We ran rev-vdW-DF2 on OH adsorbed on Mo(110) with a precoverage of 1.7 (CH3)3CN nm⁻² (1.75 nm² surface supercell) (remark: this method missed its lab check on clean surfaces; the clean surface's cell may differ in width) and found that its adsorption energy penalty vs. the clean surface (positive = weaker binding) is 0.01 eV.
When CF2 on non-crystalline SiO2 with 2.1 O–SiMe3 and 2.1 OH per nm² (coverage 0.69 per nm², reacted: CHF2 (with H from the surface, on C)) is calculated with HSE06-D3//r2SCAN+rVV10 (remark: not checked against measurements; one small patch, and a learned potential made the glass; the surface is metastable, as it has a lower form; other products may be lower), the adsorption energy with surface reaction, referenced to the gas-phase molecule (exothermic negative) is -2.88 eV.
We ran transition-state theory on r2SCAN+rVV10 on the reaction CHO2* + H2O → HCOOH + OH* at a full inhibitor layer of HCOOH (bound by HCOOH → CHO2* + ½ H2; 7.6 per nm²) on bare Ru(0001) (1.57 nm² cell, gas at 10 Pa) (remark: this method missed its lab check on layers' densities and losses; other bonds change too) and found that its base-10 logarithm of the per-site net rate in s⁻¹ at 150 °C, assuming no competing reactions is -9.7, its base-10 logarithm of the per-site net rate in s⁻¹ at 250 °C, assuming no competing reactions is -7.8, its base-10 logarithm of the per-site net rate in s⁻¹ at 350 °C, assuming no competing reactions is -6.5 and its base-10 logarithm of the per-site net rate in s⁻¹ at 450 °C, assuming no competing reactions is -5.5.
When the isolated neutral Kr–W diatomic system (head-on approach along the lowest potential curve found, at the stated c.m. energy) is calculated with scalar-relativistic MP2 (remark: not checked against measurements; lacks spin-orbit coupling, which matters here), the distance of closest approach r_0 at E = 1 eV is 2.387 Å, the distance of closest approach r_0 at E = 3 eV is 2.083 Å, the distance of closest approach r_0 at E = 10 eV is 1.752 Å, the distance of closest approach r_0 at E = 30 eV is 1.483 Å and the distance of closest approach r_0 at E = 100 eV is 1.183 Å.
When the dissociation of adsorbed CH3NHCH into adsorbed CH3NHC and H on Co(0001) is calculated with harmonic transition-state theory on rev-vdW-DF2 (remark: this method missed its lab check on barriers), the log10 k_f(200 °C) in s⁻¹ is 13.0, the log10 k_f(300 °C) in s⁻¹ is 13.1, the log10 k_f(400 °C) in s⁻¹ is 13.1 and the log10 of the reverse rate coefficient in s⁻¹ per surface site at 300 °C, for unit coverages of the reacting species is 6.1.
We ran HSE06+rVV10 on r2SCAN+rVV10 geometries on Ru on free-standing pristine 1L 1H-WSe2 under +2% biaxial strain (tensile) (remark: not checked against measurements) and found that its activation energy for penetration of the sheet from its lowest-energy site is 0.59 eV.
We ran r2SCAN molecular dynamics on one impact of a neutral 5 eV Ar atom on (0001) graphite surface (angle to normal: 60°, impact parameters: 1.79 Å and 1.37 Å (two top-layer C atoms), slab temperature: 0 K, depth origin: topmost host atom, positive downward) (remark: one trajectory, not a mean) and found that its distance from the impinging particle to its closest neighbor after 72.8 fs of simulation time is 2.58 Å, its distance from the impinging particle to its closest neighbor after 88.4 fs of simulation time is 2.83 Å, its distance from the impinging particle to its closest neighbor after 119.6 fs of simulation time is 3.18 Å, its distance from the impinging particle to its closest neighbor after 135.2 fs of simulation time is 3.37 Å, its distance from the impinging particle to its closest neighbor after 150.7 fs of simulation time is 3.54 Å and its distance from the impinging particle to its closest neighbor after 181.9 fs of simulation time is 3.83 Å.
When Cu migration by the vacancy mechanism in IrO2 (P42/mnm) (on Ir's site, paired with a vacancy of Ir) is calculated with r²SCAN (remark: not checked against measurements; a structure wasn't relaxed in its final electronic state; activation energies built on it missed their lab check), the migration energy along [001] is 4.66 eV, the upper bound on the migration barrier for three-dimensional diffusion is 4.79 eV and the peak energy of the highest impurity–vacancy exchange step, measured from the most strongly bound impurity–vacancy pair is 2.14 eV.
When electron-attachment-induced SH loss from gas-phase Ti(SH)3 giving Ti(SH)2⁻ is calculated with r2SCAN-D4//ωB97X-D3(BJ) (remark: not checked against measurements; a ground state's spin is unsure), the thermochemical reaction threshold ΔE(0 K) is 2.35 eV.
When an In atom (neighbours O at 2.07, 2.18, 2.19, 2.19, 2.32 and 2.52 Å; nearest metal Zn at 2.98 Å; 4.1 Å from the defect) at an O vacancy (charge +1; the missing O was bonded to 1 Ga and 2 Zn; nearest metals Ga at 1.7 Å, Zn at 2.0 Å, Zn at 2.1 Å, Zn at 3.0 Å and Ga at 3.5 Å) in a-InGaZnO (In:Ga:Zn = 2:1:3) is calculated with HSE06 on r2SCAN geometries (remark: a learned potential made the glass; this form is never the stable one in HSE06), the N_s↑ − N_s↓ in the atom's PAW sphere is 0.002 electrons, the p component of the local spin magnetization in the PAW sphere is 0.001 electrons and the spin-up minus spin-down d occupation in the atom's PAW sphere is 0.000 electrons.
We ran RPBE//rev-vdW-DF2 on the reaction Al(CH3CH(CH2)CH3)2(Me-amd)* → Al(CH3CH(CH2)CH3)(Me-amd)* + CH3CH(CH2)CH3* on Al/Rh-terminated RhAl(110) (Me-amd: N,N'-dimethylacetamidinate) (remark: the reactant is unbound in this method, so this means little) and found that its barrier height from the adsorbed reactant to the transition state is 0.32 eV.
We ran transition-state theory on ωB97M(2)//PBE0-D3(BJ) on the gas-phase reaction InMe2(O2CH) → InHMe2 + CO2 (remark: not checked against measurements) and found that its log10 k_uni (s⁻¹) in the high-pressure limit at 200 °C is -3.7, its log10 k_uni (s⁻¹) in the high-pressure limit at 300 °C is -0.7 and its log10 k_uni (s⁻¹) in the high-pressure limit at 400 °C is 1.4.
We ran ωB97M-V//r2SCAN+rVV10 on the reaction Zn* + 2 HCl(g) + DME(g) → Zn vacancy holding 2 H + ZnCl2(DME)(g) (DME = 1,2-dimethoxyethane) at a top Zn atom (originally bonded to 3 O) on clean wurtzite ZnO(10-10) surface (surface unit cell of 1.34 nm²) (remark: not checked against measurements) and found that its overall ΔE per removed atom is -2.39 eV.
When an O atom (bonded to 1 In and 3 Zn at 1.92 to 2.09 Å) in indium zinc oxide (amorphous, 1 In per 5 Zn) (quenched structure 1, no defects) is calculated with HSE06 on r2SCAN geometries (remark: such values missed their lab check; a learned potential made the glass), the NQCC C_Q for ¹⁷O is 2.17 MHz.
When an O atom (bonded to 2 In and 2 Ga at 1.87 to 2.60 Å) in low-density non-crystalline InGaZnO4 (mass density 5.53 g/cm³) (quenched structure 2, no defects) is calculated with r2SCAN with semicore states (remark: such values missed their lab check; a learned potential made the glass), the NQCC C_Q for ¹⁷O is 4.71 MHz.
When a vacancy of Zr in HfZrO4 (Pc) (net spin 1 μB at charge -3 and 0 μB at charge -4, in a metastable form at charge -4) is calculated with DD-r2SCAN (remark: one charge is never the lowest (negative U)), the ΔQ (-3/-4) is 3.33 amu^½ Å and the ΔR_max between charge states -3 and -4 is 0.26 Å.